{"formula": "P₂Te₃(010) surface", "sg": "Pnma", "case": "3.8 Å thick layer", "xc": "HSE06", "computed minimum vertical band gap [eV]": 2.076}
{"formula": "rock-salt ScN", "sg": "Fm-3m", "case": "(001) surface, 6.8 Å film", "xc": "PBEsol", "remark": "doubtful: the gap is so narrow that the bands may be crossed or inverted", "computed E_gap [eV]": 0.12, "measured": "bulk ScN (Fm-3m): band gap = 0.9 eV"}